[r2SCAN meta-GGA] Cr9S14 (space group P6/m): formation energy from the elements = -0.95 eV per atom
[r2SCAN meta-GGA] Li₅Sr₃CuSi₃O₁₂ (space group P2₁, #4): formation energy from the elements = -2.75 eV per atom
[r2SCAN meta-GGA] double perovskite Ba₂MgTeO₆: formation energy from the elements = -2.52 eV per atom
[r2SCAN+rVV10] NaMoSeS (space group P-1): formation energy from the elements = -0.98 eV per atom
[r2SCAN meta-GGA] Li₂Mg₂W₂O₉ (space group P3c1, #158): formation energy from the elements = -2.58 eV per atom
[r2SCAN meta-GGA] Ru₂W₃O₁₂ (space group Cmm2, #35): formation energy from the elements = -1.84 eV per atom
[r2SCAN meta-GGA] Tl₃₁Bi(P₂O₇)₈ (space group P1, #1): formation energy from the elements = -1.77 eV per atom
[HSE06 hybrid DFT] CsNb3O8 (space group Pnma): formation energy from the elements = -2.69 eV per atom
[r2SCAN+rVV10] CdAs2 (space group I4122): formation energy from the elements = -0.13 eV per atom [measured: formation enthalpy -4.2 kcal/mol (298 K)]
[HSE06 hybrid DFT] Au₂SiO₃ (space group P4₁, #76): formation energy from the elements = -1.32 eV per atom
[HSE06 hybrid DFT] NaBa₂AgTe₂F₂ (space group P4̄m2, #115): formation energy from the elements = -2.28 eV per atom
[r2SCAN meta-GGA] CaTa₂O₆ (space group R3, #146): formation energy from the elements = -3.21 eV per atom
[r2SCAN+rVV10] Li₆Rh₄Pt₈Ge₃Si₃ (space group C2/m, #12): formation energy from the elements = -0.72 eV per atom
[r2SCAN+rVV10] Zn₂Sb(BO₃)₃ (space group P3̄c1, #165): formation energy from the elements = -2.10 eV per atom
[r2SCAN meta-GGA] LiMnO₄ (space group Cmcm, #63): formation energy from the elements = -1.50 eV per atom
[r2SCAN+rVV10] CaY2ZrS6 (space group C2/m): formation energy from the elements = -2.23 eV per atom